First-principles data

r2SCAN run on rutile germanium dioxide, vanadium replacing germanium, charge +1, atom: Ge with 6 O at 1.86 to 1.92 Å, 2.9 Å from the defect finished: ground-state q_Bader(Ge) = 2.58 e, defect-induced change in the Bader charge on germanium = 0.00 e